Computed values

[HSE06] ScAl3O6 (space group R3), fixed GaAl3O6 cell: calculated band gap = 7.40 eV